Simulation summary

Within DFT-r2SCAN, NpO(PO4) [Pnma] is found to have a distance to the next valence band of its spin of 0.00 eV.

Tl2PoBr6 [No. 14] was studied in r2SCAN+rVV10, where its volume equals 33.6 Å³ per atom.

Mg3TiRh4 [No. 166] was studied in DFT-r2SCAN, where its mean Bader charge (Mg) equals 1.58 e, its mean Bader charge (Ti) equals 1.52 e and its mean Bader charge (Rh) equals -1.57 e.

Within DFT-r2SCAN, Mg4Pd3Ag [No. 166] is found to have a states at the Fermi level per eV per atom of its element (Pd 4d) of 0.16 and a states at the Fermi level per eV per atom of its element (Ag 4d) of 0.039.